Relaxed structures from a DFT study of these cases:
- an O vacancy with added H near the interface of orthorhombic Hf0.5Zr0.5O2(100) on amorphous SiO2
- an O vacancy near the interface of orthorhombic Hf0.5Zr0.5O2(100) on amorphous SiO2

They can include metastable forms and reference structures, such as a clean host or a free molecule. Learned potentials proposed many of the starting structures, and made any amorphous part.

A periodic cell (HHf25O173Si37Zr25, net moment 1 μB), relaxed in r2SCAN:
261
Lattice="11.3069 0 0 0.0483 11.343 0 0 0 25.8547" pbc="T T T"
O 9.687 7.974 -0.001
O 11.183 10.26 0.023
O 2.879 5.995 0.148
O 6.732 1.049 0.163
O 4.947 7.638 0.22
O 9.306 1.863 0.278
O 0.349 6.767 0.307
O 7.266 8.828 0.252
O 4.87 4.093 0.408
O 2.442 10.907 0.37
Zr 9.12 4.103 0.943
Zr 2.423 1.825 0.957
Hf 1.097 4.964 0.956
Hf 3.555 9.288 1.062
Zr 11.297 8.594 1.18
Zr 4.645 5.827 1.289
Zr 6.835 10.677 1.281
Hf 10.467 0.597 1.437
Hf 5.91 2.758 1.365
Hf 8.234 7.377 1.392
O 8.801 10.724 1.739
O 4.253 1.57 1.781
O 10.926 3.659 1.822
O 6.603 6.165 1.841
O 1.864 8.425 1.875
O 7.695 3.296 2.43
O 2.034 3.387 2.449
O 5.323 10.066 2.413
O 0.942 1.067 2.463
O 9.918 7.907 2.549
O 8.91 5.586 2.566
O 4.166 7.897 2.648
O 3.208 5.566 2.655
O 11.044 10.217 2.675
O 6.482 1.005 2.752
O 0.71 6.101 2.923
O 5.292 4.001 3.009
O 7.487 8.65 2.958
O 3.013 10.7 3.031
O 9.789 1.594 3.113
Zr 4.6 0.484 3.63
Zr 0.27 2.825 3.623
Zr 7.071 5.088 3.639
Zr 2.429 7.321 3.62
Zr 9.274 9.681 3.715
Hf 7.952 1.787 4.031
Hf 3.431 4.056 4.014
Hf 10.321 6.283 4.007
Hf 5.655 8.574 3.963
Hf 1.254 10.864 3.986
O 5.824 6.509 4.447
O 3.498 1.961 4.466
O 10.345 4.213 4.509
O 1.243 8.779 4.498
O 8.08 11.072 4.522
O 0.517 1.262 5.048
O 9.583 8.07 5.042
O 5.063 10.319 5.045
O 7.296 3.533 5.066
O 2.762 5.795 5.118
O 1.687 3.535 5.236
O 8.485 5.789 5.18
O 3.942 8.066 5.246
O 10.703 10.373 5.249
O 6.19 1.273 5.36
O 4.669 4.212 5.722
O 0.186 6.493 5.717
O 6.963 8.788 5.673
O 2.469 11.064 5.73
O 9.169 1.983 5.765
Zr 2.319 1.786 6.299
Zr 9.125 4.05 6.285
Zr 4.581 6.323 6.27
Zr 0.058 8.638 6.292
Zr 6.869 10.864 6.311
Hf 8.139 7.372 6.547
Hf 10.373 0.591 6.638
Hf 3.643 9.657 6.608
Hf 5.857 2.86 6.674
Hf 1.379 5.121 6.651
O 6.441 6.116 7.045
O 1.942 8.516 7.115
O 4.148 1.701 7.213
O 10.972 3.949 7.162
O 8.692 10.806 7.166
O 0.832 1.137 7.635
O 9.877 7.94 7.631
O 7.635 3.412 7.734
O 3.166 5.639 7.699
O 5.393 10.209 7.689
O 8.817 5.645 7.803
O 4.306 7.959 7.84
O 11.073 10.205 7.788
O 6.529 1.149 8.025
O 2.016 3.381 7.95
O 0.781 6.255 8.337
O 7.463 8.298 8.28
O 9.759 1.749 8.438
O 5.255 3.935 8.44
O 3.057 10.791 8.401
Zr 6.957 5.244 8.883
Zr 2.527 7.433 8.87
Zr 4.758 0.594 9.002
Zr 0.185 2.884 8.955
Zr 8.987 9.681 8.951
Hf 10.237 6.416 9.139
Hf 1.177 10.826 9.13
Hf 7.929 1.991 9.347
Hf 3.445 4.04 9.347
Hf 5.721 8.718 9.254
O 1.231 8.785 9.645
O 5.693 6.607 9.661
O 10.318 4.36 9.811
H 8.297 0.08 9.864
O 3.576 1.964 10.006
O 0.582 1.211 10.167
O 9.687 8.103 10.222
O 2.753 5.821 10.262
O 7.301 3.721 10.429
O 8.423 5.987 10.367
O 5.133 10.427 10.377
O 10.649 10.387 10.363
O 3.902 8.199 10.515
O 1.62 3.544 10.634
O 6.289 1.393 10.696
O 7.322 9.136 10.707
O 0.05 6.548 11.004
O 9.197 2.23 11.119
O 4.683 4.303 11.083
O 2.252 10.873 11.144
Zr 4.476 6.417 11.437
Zr 0.15 8.682 11.42
Zr 2.21 1.58 11.524
Zr 9.068 4.309 11.479
Hf 10.161 0.493 11.661
Hf 8.311 7.617 11.745
Zr 6.701 10.915 11.816
Hf 1.274 5.291 11.861
Hf 5.931 3.058 12.148
O 6.437 6.557 12.092
O 1.847 8.26 12.286
Hf 3.36 9.535 12.289
O 8.514 11.21 12.412
O 10.888 4.029 12.517
O 0.353 1.538 12.684
O 3.043 5.871 12.85
O 9.902 8.244 12.871
O 3.496 1.093 12.993
O 8.822 5.896 12.958
O 10.999 10.392 12.968
O 4.622 7.845 13.141
O 6.104 1.307 13.231
O 7.425 3.94 13.238
O 5.136 10.45 13.186
O 1.931 3.377 13.289
O 7.242 8.6 13.296
Si 0.328 2.951 13.447
Si 6.152 7.454 13.478
O 4.58 3.49 13.628
O 0.823 5.908 13.78
Si 4.777 0.579 13.854
Si 10.351 9.329 14.016
Si 7.841 5.294 14.121
O 2.685 9.938 14.146
Si 2.299 6.195 14.332
Si 3.195 3.592 14.412
O 6.601 6.298 14.563
O 0.308 8.757 14.827
O 11.061 2.775 14.896
O 9.195 9.628 15.115
O 2.924 4.972 15.2
O 2.561 7.522 15.188
Si 1.88 8.999 15.168
O 4.72 0.72 15.477
O 2.85 2.432 15.498
O 8.686 5.057 15.474
O 0.358 0.346 15.965
Si 11.072 1.823 16.201
Si 4.066 1.896 16.416
O 9.535 7.396 16.459
O 9.514 1.642 16.588
O 5.04 3.2 16.581
Si 9.22 8.985 16.623
Si 9.411 5.809 16.728
O 1.795 9.617 16.685
O 10.801 5.039 17.051
Si 0.552 10.549 17.138
O 0.558 2.664 17.329
O 7.491 3.106 17.349
O 7.792 9.177 17.419
O 10.453 9.739 17.378
Si 6.032 3.607 17.792
O 3.625 1.46 17.916
Si 8.708 2.206 17.867
Si 11.095 3.845 18.126
O 8.624 5.597 18.107
O 6.086 5.184 18.187
O 0.802 0.036 18.497
O 8.114 0.951 18.676
O 9.745 3.13 18.716
Si 7.089 8.94 18.894
Si 7.342 5.836 19.024
O 5.561 2.754 19.081
O 5.475 9.079 19.181
O 0.694 4.364 19.329
O 7.332 7.409 19.308
Si 4.239 1.871 19.379
O 1.322 6.926 19.69
O 7.81 9.977 19.901
Si 8.464 0.081 19.986
O 0.585 9.395 20.045
Si 0.332 10.973 19.975
O 4.687 0.536 20.143
O 10.085 11.26 20.134
O 3.298 2.678 20.439
O 7.488 5.081 20.438
Si 1.188 5.462 20.373
O 3.107 8.764 20.442
Si 1.571 8.262 20.578
Si 4.717 8.812 20.615
O 2.647 5.12 20.947
O 1.028 0.453 21.129
O 5.096 4.381 21.227
O 7.969 0.905 21.257
O 5.215 7.452 21.346
Si 3.583 3.931 21.464
O 0.187 5.55 21.645
Si 4.699 0.169 21.727
Si 6.602 4.633 21.712
O 5.121 9.951 21.701
O 1.065 7.969 22.095
O 7.244 3.275 22.28
O 3.276 0.387 22.398
Si 7.24 1.677 22.436
O 5.739 1.094 22.546
Si 1.708 0.654 22.567
O 6.522 5.786 22.848
Si 0.457 6.639 22.823
Si 5.478 7.029 22.893
O 1.421 2.138 23.149
O 3.394 3.692 23.06
O 4.098 6.678 23.643
O 10.405 6.768 23.679
O 6.175 8.231 23.746
O 1.218 10.925 23.668
O 8.088 1.387 23.787
O 1.624 6.214 23.84
Si 2.524 2.85 24.145
Si 2.833 6.939 24.658
O 3.32 1.722 24.968
O 2.664 8.468 25.156
Si 7.925 1.888 25.289
Si 10.197 6.429 25.267
Si 5.883 8.672 25.255
Si 1.135 11.094 25.259
O 1.879 3.574 25.498
O 10.695 4.783 25.522
O 7.434 3.391 25.644
O 5.209 10.096 25.641
O 0.593 1.219 25.786
O 8.647 5.881 25.804

A periodic cell (HHf25O173Si37Zr25, charge -1), relaxed in r2SCAN:
261
Lattice="11.3069 0 0 0.0483 11.343 0 0 0 25.8547" pbc="T T T"
O 9.684 7.979 0.011
O 11.187 10.255 0.027
O 6.724 1.054 0.161
O 2.879 5.996 0.159
O 4.945 7.633 0.231
O 9.302 1.868 0.285
O 0.351 6.776 0.313
O 7.262 8.833 0.252
O 4.873 4.106 0.402
O 2.442 10.912 0.385
Zr 2.411 1.832 0.973
Zr 9.111 4.114 0.962
Hf 1.095 4.972 0.981
Hf 3.553 9.296 1.091
Zr 11.289 8.597 1.202
Zr 4.638 5.826 1.315
Zr 6.824 10.684 1.292
Hf 10.458 0.601 1.448
Hf 5.901 2.771 1.371
Hf 8.223 7.387 1.406
O 8.789 10.734 1.747
O 4.246 1.585 1.786
O 10.915 3.665 1.829
O 6.596 6.178 1.851
O 1.859 8.431 1.879
O 7.681 3.306 2.434
O 2.018 3.394 2.447
O 5.304 10.076 2.418
O 0.93 1.076 2.466
O 8.894 5.597 2.577
O 9.901 7.918 2.563
O 6.482 1.004 2.746
O 3.177 5.574 2.657
O 4.156 7.902 2.664
O 11.03 10.225 2.68
O 0.686 6.112 2.925
O 5.274 4.03 2.998
O 7.469 8.672 2.958
O 2.999 10.711 3.042
O 9.774 1.597 3.117
Zr 4.598 0.501 3.649
Zr 0.25 2.83 3.644
Zr 2.415 7.33 3.645
Zr 7.06 5.106 3.661
Zr 9.261 9.69 3.734
Hf 7.94 1.798 4.044
Hf 3.413 4.07 4.03
Hf 10.301 6.288 4.03
Hf 5.645 8.587 3.987
Hf 1.241 10.873 4.001
O 3.477 1.974 4.462
O 10.313 4.212 4.509
O 5.819 6.525 4.455
O 1.222 8.793 4.497
O 8.069 11.084 4.564
O 0.492 1.266 5.053
O 7.281 3.542 5.063
O 2.739 5.805 5.121
O 9.562 8.08 5.053
O 5.046 10.329 5.057
O 1.667 3.543 5.239
O 8.467 5.81 5.211
O 6.146 1.288 5.314
O 3.934 8.068 5.252
O 10.655 10.384 5.251
O 4.657 4.237 5.711
O 0.169 6.488 5.714
O 6.959 8.813 5.687
O 2.448 11.074 5.732
O 9.138 1.977 5.784
Zr 2.304 1.793 6.318
Zr 9.093 4.062 6.314
Zr 4.568 6.332 6.294
Zr 11.335 8.646 6.316
Zr 6.846 10.9 6.325
Hf 8.128 7.41 6.601
Hf 3.603 9.656 6.623
Hf 10.345 0.579 6.676
Hf 5.845 2.868 6.678
Hf 1.352 5.127 6.665
O 6.427 6.161 7.071
O 1.932 8.466 7.093
O 4.125 1.72 7.22
O 10.935 3.945 7.169
O 8.636 10.818 7.314
O 0.801 1.167 7.639
O 9.88 7.917 7.636
O 7.617 3.432 7.727
O 3.143 5.643 7.691
O 5.348 10.222 7.682
O 11.135 10.212 7.732
O 8.783 5.665 7.841
O 6.519 1.198 7.907
O 1.982 3.393 7.947
O 4.289 7.967 7.859
O 0.75 6.235 8.348
O 7.427 8.397 8.319
O 5.233 3.958 8.427
O 3.02 10.771 8.388
O 9.733 1.714 8.472
Zr 6.939 5.236 8.908
Zr 2.502 7.415 8.871
Zr 4.806 0.556 9.007
Zr 0.166 2.891 8.973
Hf 1.158 10.837 9.124
Hf 10.204 6.462 9.161
Zr 8.769 9.801 9.178
Hf 5.665 8.767 9.3
Hf 7.9 1.914 9.362
Hf 3.424 4.001 9.351
O 1.193 8.774 9.611
O 5.707 6.63 9.684
O 10.311 4.366 9.829
O 3.506 1.933 9.98
O 0.525 1.213 10.172
O 2.732 5.797 10.254
O 9.621 8.147 10.256
O 10.601 10.402 10.32
O 7.296 3.711 10.429
O 8.421 5.983 10.396
O 3.863 8.164 10.511
O 4.866 10.416 10.532
O 6.136 1.507 10.582
O 1.589 3.533 10.637
O 7.233 9.052 10.834
O 0.043 6.576 11.001
O 4.657 4.296 11.06
O 2.138 10.84 11.146
O 9.152 2.219 11.158
Zr 4.472 6.404 11.429
Zr 0.186 8.703 11.411
Zr 2.183 1.539 11.514
Zr 9.053 4.287 11.485
Zr 6.726 11.012 11.485
Hf 10.075 0.462 11.633
Hf 1.248 5.287 11.843
Hf 8.314 7.559 11.826
Hf 5.914 3.08 12.129
O 6.43 6.441 12.127
Hf 3.443 9.58 12.22
O 1.868 8.292 12.273
O 10.878 4.023 12.528
O 0.301 1.516 12.668
O 3.023 5.841 12.833
O 8.458 11.253 12.763
O 3.514 0.995 12.935
O 9.96 8.178 12.901
O 10.951 10.374 12.943
O 8.816 5.837 12.999
O 6.104 1.307 13.108
O 4.647 7.79 13.137
O 5.22 10.384 13.159
O 1.917 3.33 13.284
O 7.452 3.857 13.262
Si 0.308 2.922 13.432
Si 6.144 7.321 13.525
O 7.33 8.374 13.468
O 4.558 3.471 13.607
H 8.368 11.137 13.719
Si 4.837 0.507 13.768
O 0.812 5.91 13.773
Si 10.4 9.282 14.012
Si 7.828 5.21 14.145
O 2.75 9.934 14.123
Si 2.294 6.178 14.312
Si 3.178 3.567 14.394
O 6.528 6.124 14.601
O 0.363 8.776 14.839
O 11.067 2.751 14.899
Si 1.953 8.997 15.134
O 9.246 9.64 15.115
O 2.896 4.943 15.187
O 2.588 7.5 15.17
O 4.798 0.726 15.399
O 2.872 2.397 15.483
O 8.7 5.024 15.497
O 0.394 0.332 15.973
Si 11.095 1.803 16.203
Si 4.124 1.87 16.354
O 9.554 7.387 16.441
O 5.073 3.197 16.54
O 9.536 1.599 16.603
Si 9.263 8.977 16.621
Si 9.432 5.798 16.723
O 1.866 9.607 16.666
O 10.825 5.033 17.054
Si 0.615 10.521 17.126
O 0.568 2.649 17.339
O 7.517 3.106 17.317
O 7.838 9.184 17.426
O 10.512 9.71 17.373
Si 6.055 3.613 17.751
O 3.698 1.43 17.866
Si 8.716 2.197 17.858
Si 11.104 3.836 18.126
O 8.66 5.609 18.117
O 6.118 5.19 18.151
O 0.924 11.335 18.498
O 8.082 0.97 18.683
O 9.749 3.123 18.708
Si 7.109 8.944 18.891
Si 7.359 5.838 19.01
O 5.583 2.774 19.05
O 5.492 9.079 19.177
Si 4.272 1.871 19.336
O 0.687 4.353 19.342
O 7.344 7.411 19.3
O 1.319 6.917 19.697
O 7.819 9.984 19.905
Si 8.473 0.09 19.977
Si 0.348 10.962 19.963
O 10.1 11.277 20.047
O 4.725 0.547 20.121
O 0.569 9.382 20.073
O 3.314 2.674 20.389
O 7.484 5.085 20.426
Si 1.187 5.453 20.382
O 3.107 8.759 20.422
Si 1.573 8.254 20.584
Si 4.718 8.812 20.607
O 2.648 5.103 20.941
O 1.005 0.443 21.142
O 5.098 4.368 21.218
O 8.021 0.898 21.275
O 5.213 7.457 21.348
Si 3.586 3.909 21.446
Si 4.706 0.181 21.705
Si 6.602 4.631 21.701
O 0.192 5.545 21.66
O 5.108 9.958 21.689
O 1.085 7.957 22.105
O 7.255 3.273 22.258
O 3.278 0.419 22.36
Si 7.26 1.677 22.434
O 5.759 1.089 22.526
Si 1.707 0.656 22.57
O 6.519 5.786 22.836
Si 0.466 6.633 22.841
Si 5.473 7.028 22.898
O 3.391 3.662 23.039
O 1.408 2.138 23.149
O 4.096 6.669 23.644
O 10.412 6.773 23.689
O 1.244 10.923 23.678
O 8.091 1.4 23.793
O 6.166 8.231 23.752
O 1.632 6.206 23.852
Si 2.515 2.848 24.15
Si 2.838 6.94 24.674
O 3.307 1.718 24.969
O 2.673 8.471 25.158
Si 7.92 1.896 25.3
Si 10.197 6.436 25.282
Si 5.874 8.671 25.267
Si 1.139 11.092 25.271
O 1.875 3.581 25.498
O 10.691 4.792 25.535
O 7.432 3.399 25.647
O 5.2 10.096 25.648
O 0.588 1.218 25.787
O 8.642 5.89 25.813

A periodic cell (HHf25O173Si37Zr25, charge -1), relaxed in r2SCAN:
261
Lattice="11.3069 0 0 0.0483 11.343 0 0 0 25.8547" pbc="T T T"
O 9.678 7.989 0.004
O 11.18 10.262 0.026
O 6.718 1.063 0.154
O 2.871 6.002 0.157
O 4.936 7.644 0.226
O 7.255 8.84 0.244
O 9.297 1.877 0.277
O 0.342 6.784 0.308
O 4.874 4.12 0.387
O 2.437 10.918 0.374
Zr 9.105 4.121 0.95
Zr 2.406 1.838 0.964
Hf 1.087 4.978 0.968
Hf 3.547 9.303 1.077
Zr 11.283 8.603 1.197
Zr 4.633 5.834 1.308
Zr 6.821 10.691 1.281
Hf 10.453 0.609 1.438
Hf 5.897 2.781 1.356
Hf 8.218 7.397 1.399
O 8.784 10.742 1.738
O 4.243 1.597 1.774
O 10.908 3.675 1.817
O 6.59 6.194 1.845
O 1.853 8.445 1.873
O 7.675 3.317 2.418
O 2.014 3.406 2.435
O 5.299 10.086 2.405
O 0.925 1.085 2.451
O 8.888 5.608 2.572
O 9.895 7.927 2.559
O 6.479 1.013 2.738
O 3.173 5.588 2.651
O 4.15 7.915 2.658
O 11.021 10.235 2.68
O 0.681 6.124 2.918
O 5.269 4.048 2.983
O 7.465 8.687 2.951
O 2.996 10.727 3.029
O 9.769 1.61 3.104
Zr 4.595 0.511 3.635
Zr 0.246 2.844 3.633
Zr 2.407 7.346 3.638
Zr 7.056 5.119 3.651
Zr 9.256 9.697 3.731
Hf 7.937 1.809 4.03
Hf 3.409 4.087 4.018
Hf 10.299 6.299 4.025
Hf 5.639 8.599 3.976
Hf 1.238 10.883 3.989
O 3.483 1.991 4.449
O 10.311 4.228 4.497
O 5.821 6.541 4.453
O 1.216 8.806 4.493
O 8.074 11.097 4.559
O 0.49 1.278 5.028
O 7.276 3.552 5.04
O 5.043 10.34 5.045
O 2.743 5.823 5.112
O 9.557 8.093 5.05
O 1.666 3.56 5.223
O 8.466 5.819 5.212
O 3.928 8.086 5.247
O 6.148 1.294 5.307
O 10.66 10.395 5.263
O 4.655 4.258 5.7
O 0.178 6.513 5.702
O 6.959 8.825 5.677
O 2.447 11.086 5.717
O 9.142 1.998 5.769
Zr 2.311 1.803 6.297
Zr 9.084 4.072 6.306
Zr 4.571 6.356 6.288
Zr 11.33 8.66 6.318
Zr 6.838 10.901 6.312
Hf 1.364 5.151 6.646
Hf 8.124 7.419 6.604
Hf 3.598 9.676 6.622
Hf 10.34 0.6 6.66
Hf 5.829 2.881 6.653
O 10.941 3.979 7.143
O 6.428 6.173 7.079
O 1.921 8.496 7.097
O 4.12 1.728 7.206
O 8.622 10.881 7.31
O 0.797 1.175 7.599
O 9.891 7.898 7.621
O 7.598 3.441 7.69
O 3.149 5.662 7.683
O 5.343 10.238 7.675
O 4.292 7.982 7.846
O 11.063 10.229 7.779
O 6.495 1.221 7.898
O 2.007 3.408 7.917
O 8.774 5.662 7.857
O 0.757 6.232 8.35
O 7.446 8.441 8.299
O 5.237 3.963 8.422
O 3.005 10.788 8.386
O 9.736 1.769 8.464
Zr 0.2 2.922 8.909
Zr 6.93 5.219 8.903
Zr 2.512 7.43 8.87
Zr 4.796 0.56 9.024
Hf 1.14 10.842 9.139
Hf 10.212 6.459 9.158
Zr 8.818 9.833 9.159
Hf 7.872 1.841 9.297
Hf 5.681 8.791 9.288
Hf 3.43 4.011 9.354
O 1.196 8.768 9.614
O 5.729 6.644 9.675
O 10.301 4.344 9.857
O 3.525 1.961 9.993
O 0.567 1.261 10.11
O 9.632 8.15 10.238
O 2.741 5.809 10.252
O 7.384 3.661 10.442
O 8.403 6.02 10.407
O 10.646 10.372 10.394
O 3.876 8.174 10.489
O 4.87 10.42 10.515
O 6.154 1.514 10.597
O 1.597 3.556 10.625
O 7.233 9.078 10.814
O 4.699 4.318 11.037
O 11.327 6.552 11.013
H 10.258 2.479 11.062
O 2.141 10.849 11.138
O 9.33 2.26 11.252
Zr 4.478 6.425 11.417
Zr 0.197 8.673 11.43
Zr 2.167 1.542 11.505
Zr 9.018 4.427 11.53
Zr 6.761 11.03 11.561
Hf 9.982 0.302 11.791
Hf 1.264 5.288 11.845
Hf 8.291 7.627 11.823
Hf 5.914 3.084 12.124
O 6.432 6.454 12.129
O 1.901 8.255 12.247
Hf 3.442 9.588 12.209
O 10.867 4.037 12.535
O 0.271 1.52 12.637
O 8.434 11.138 12.681
O 3.049 5.821 12.832
O 3.498 1.001 12.938
O 9.945 8.191 12.894
O 8.805 5.896 13.038
O 11.039 10.322 13.011
O 6.092 1.322 13.115
O 4.64 7.804 13.12
O 5.206 10.399 13.147
O 7.467 3.896 13.239
O 1.903 3.324 13.277
Si 0.293 2.913 13.428
Si 6.132 7.335 13.524
O 7.308 8.394 13.47
O 4.548 3.469 13.591
Si 4.825 0.518 13.771
O 0.834 5.915 13.768
Si 10.399 9.248 14.052
O 2.728 9.918 14.107
Si 7.812 5.236 14.167
Si 2.318 6.172 14.308
Si 3.17 3.557 14.385
O 6.505 6.138 14.607
O 11.067 2.73 14.898
O 0.366 8.697 14.857
Si 1.952 8.974 15.131
O 2.899 4.93 15.185
O 2.625 7.491 15.166
O 9.256 9.576 15.154
O 4.785 0.723 15.402
O 2.867 2.392 15.479
O 8.673 5.024 15.516
O 0.384 0.303 15.971
Si 11.086 1.775 16.199
Si 4.115 1.866 16.357
O 5.067 3.19 16.55
O 9.569 7.352 16.501
O 9.528 1.581 16.598
Si 9.277 8.945 16.657
O 1.873 9.595 16.658
Si 9.426 5.767 16.755
O 10.811 4.981 17.057
Si 0.621 10.501 17.13
O 0.564 2.612 17.341
O 7.511 3.083 17.328
O 10.529 9.683 17.402
O 7.854 9.157 17.461
Si 6.053 3.593 17.764
O 3.684 1.424 17.867
Si 8.707 2.162 17.857
Si 11.095 3.791 18.135
O 6.119 5.168 18.174
O 8.662 5.563 18.15
O 0.933 11.323 18.497
O 8.074 0.928 18.673
O 9.744 3.074 18.721
Si 7.117 8.917 18.916
Si 7.36 5.811 19.037
O 5.579 2.748 19.059
O 5.497 9.052 19.183
Si 4.26 1.853 19.338
O 7.353 7.385 19.327
O 0.673 4.32 19.35
O 1.288 6.895 19.688
O 7.814 9.963 19.937
Si 8.471 0.069 19.979
Si 0.349 10.95 19.959
O 10.098 11.258 20.047
O 4.703 0.525 20.121
O 0.572 9.371 20.072
O 3.307 2.663 20.391
Si 1.17 5.432 20.379
O 3.103 8.717 20.402
O 7.486 5.06 20.453
Si 1.564 8.23 20.572
Si 4.711 8.784 20.602
O 2.638 5.096 20.93
O 1.004 0.438 21.134
O 5.088 4.364 21.213
O 8.024 0.902 21.265
O 5.212 7.434 21.349
Si 3.577 3.904 21.439
Si 4.693 0.157 21.704
Si 6.588 4.614 21.718
O 0.183 5.526 21.663
O 5.081 9.931 21.689
O 1.084 7.938 22.095
O 7.226 3.253 22.283
O 3.271 0.41 22.367
Si 7.253 1.655 22.433
O 5.76 1.05 22.523
Si 1.7 0.652 22.564
Si 0.458 6.622 22.835
O 6.503 5.767 22.854
Si 5.465 7.016 22.901
O 3.383 3.665 23.033
O 1.402 2.136 23.141
O 4.084 6.67 23.644
O 10.403 6.779 23.681
O 6.162 8.223 23.748
O 1.23 10.922 23.671
O 8.09 1.379 23.791
O 1.62 6.2 23.854
Si 2.507 2.849 24.141
Si 2.826 6.942 24.669
O 3.302 1.724 24.962
O 2.66 8.474 25.152
Si 7.918 1.899 25.289
Si 10.189 6.445 25.274
Si 5.868 8.676 25.258
Si 1.131 11.097 25.263
O 1.867 3.585 25.488
O 10.683 4.8 25.523
O 7.43 3.404 25.628
O 5.195 10.102 25.633
O 0.581 1.224 25.775
O 8.635 5.9 25.808
